Calculated properties

formula & system & method & remark & length of the O-O bond [angstrom] & highest harmonic frequency from a partial Hessian of the defect atoms only [cm^-1] & mean atoms-in-molecules (AIM) charge of that oxygen [e] \\
\hline
O₂ as a molecular interstitial in an amorphous InGaZnO₄ model obtained by cooling at 270 K ps⁻¹ & charge 0, as a triplet O2 molecule, with O bonded to no metal, and O bonded to no metal & r2SCAN meta-GGA & a learned potential made the glass & 1.208 & 1558 & -0.05 \\